Simulation summary

InSb2Se, sheet, bilayer, 0° twist, Sb atop Sb
functional: LDA
density of states within about 0.2 eV of the Fermi energy: 0.352 states/eV per atom
binding energy per unit area between the two layers: 0.512 J m-2

AlAuCuSc4Zn in P3m1, No. 156, 3:3 superlattice
functional: HSE06
calculated electronic band gap: 0.00 eV